First-principles data

Task: estimate the PBEsol result for Ta2CSeTe (P3m1).
Answer: density of states within about 0.2 eV of the Fermi level 0.196 states/eV per atom

Q: What does PBEsol give for La6GeTe5 (C2/m)?
A: The density of states within about 0.4 eV of the Fermi level is 0.564 states/eV per atom.